Simulation summary

VTi2Si2Ge(010) surface [Cmmm, no. 65], film 4.3 angstroms in thickness | DFT-PBEsol | surface energy 1.25 J/m²
RhMg2Ca(010) surface [Pnma, no. 62], film 11.7 angstroms in thickness | DFT-HSE06 (remark: doubtful: it includes the strain energy of another functional's geometry) | surface energy 0.82 J/m²